Task: estimate the r2SCAN result for a Zn atom (bonded to 4 O at 1.95 to 2.01 Å) in InGaZnO4 (amorphous, low density, 4.75 g/cm³) (pristine, quenched model 6) (remark: such values missed their lab check; a learned potential made the glass).
Answer: ⁶⁷Zn quadrupole coupling C_Q (eQV_zz/h) 31.3 MHz and EFG asymmetry parameter η 0.32